Computed values

r2SCAN+rVV10 with HSE06 band edges run on ordered Mg₀.₈Zn₀.₂Se (R3m, rhombohedral), antisite Se on the Zn sublattice finished: double acceptor level (-1/-2) above Ev = 2.44 eV, double acceptor level (-1/-2) below Ec = 0.61 eV
DD-RSH-CAM run on AsSF (P2₁/m, monoclinic), antisite S on the F sublattice finished: donor level (+1/0) above Ev = 1.37 eV, donor level (+1/0) below Ec = 2.87 eV, acceptor level (0/-1) above Ev = 1.61 eV, acceptor level (0/-1) below Ec = 2.63 eV
HSE06 run on Au₂(Se₂O₅)(SeO₃)₂ (C2/c, monoclinic), F substituting for O, at (0.13, 0.05, 0.75), Wyckoff 8f (remark: further charges may be stable) finished: donor level (+1/0) above Ev = 2.19 eV, donor level (+1/0) below Ec = 0.79 eV
HSE06 run on SrGa₂As₂O₇ (R32, rhombohedral), Er substituting for Sr (remark: The perfect crystal gains by a distortion that a defect or a carrier set off in another calculation, so it is probably unstable at 0 K, and these numbers are for the undistorted form; 4f levels left out) finished: donor level (+1/0) above Ev = 3.86 eV, donor level (+1/0) below Ec = 1.52 eV, acceptor level (0/-1) above Ev = 4.09 eV, acceptor level (0/-1) below Ec = 1.29 eV
r2SCAN with HSE06 band edges run on Sr₃WN₄ (Pmn2₁, orthorhombic), W vacancy finished: acceptor level (0/-1) above Ev = 2.38 eV, acceptor level (0/-1) below Ec = 0.74 eV
r2SCAN+rVV10 with HSE06 band edges run on HfS₃ (P2₁/m, monoclinic), H interstitial finished: transition level (+1/-1) above Ev = 1.03 eV, transition level (+1/-1) below Ec = 0.94 eV
DD-RSH-CAM run on Zr3SiO8 (I-42m), interstitial H finished: transition level (+1/-1) above Ev = 4.97 eV, transition level (+1/-1) below Ec = 1.77 eV
r2SCAN with HSE06 band edges run on Al₇BN₈ (Cm, monoclinic), Ta substituting for Al, site multiplicity 4, Wyckoff letter b, coordinates 0.34, 0.24, 0.17 finished: double donor level (+2/+1) above Ev = 3.23 eV, double donor level (+2/+1) below Ec = 1.85 eV, donor level (+1/0) above Ev = 3.64 eV, donor level (+1/0) below Ec = 1.45 eV, acceptor level (0/-1) above Ev = 4.28 eV, acceptor level (0/-1) below Ec = 0.81 eV
r2SCAN+rVV10 with HSE06 band edges run on ordered SrSe₀.₂₅S₀.₇₅ (C2/m, monoclinic), Se interstitial finished: double donor level (+2/+1) above Ev = 0.28 eV, double donor level (+2/+1) below Ec = 2.99 eV, donor level (+1/0) above Ev = 0.47 eV, donor level (+1/0) below Ec = 2.81 eV
r2SCAN with HSE06 band edges run on Na₂PtH₆ (Fm3̄m, cubic), Ca substituting for Na finished: donor level (+1/0) above Ev = 4.47 eV, donor level (+1/0) below Ec = 0.13 eV
HSE06 run on Zn₂Ge₂AsP₃ (C2, monoclinic), Al substituting for Zn finished: donor level (+1/0) above Ev = 1.76 eV, donor level (+1/0) below Ec = 0.03 eV
DD-RSH-CAM run on witherite (BaCO₃), Y substituting for Ba finished: transition level (+1/-1) above Ev = 6.84 eV, transition level (+1/-1) below Ec = 2.26 eV
r2SCAN+rVV10 with HSE06 band edges run on ordered GeSe₀.₇₅S₀.₂₅ (P1̄, triclinic), F substituting for S finished: transition level (+1/-1) above Ev = 0.97 eV, transition level (+1/-1) below Ec = 0.48 eV
r2SCAN+rVV10 with HSE06 band edges run on CdS (P6₃mc, hexagonal), Cd interstitial (remark: further charges may be stable) finished: double donor level (+2/+1) above Ev = 1.76 eV, double donor level (+2/+1) below Ec = 0.42 eV, donor level (+1/0) above Ev = 1.99 eV, donor level (+1/0) below Ec = 0.20 eV
r2SCAN+rVV10 with HSE06 band edges run on Y₂ZnSe₄ (Fd3̄m, cubic), H interstitial finished: transition level (+1/-1) above Ev = 0.93 eV, transition level (+1/-1) below Ec = 0.12 eV
r2SCAN+rVV10 with HSE06 band edges run on hexagonal antiperovskite Ba₃SbN, Cr substituting for Ba (remark: further charges may be stable) finished: double donor level (+2/+1) above Ev = 0.44 eV, double donor level (+2/+1) below Ec = 1.00 eV, donor level (+1/0) above Ev = 0.70 eV, donor level (+1/0) below Ec = 0.73 eV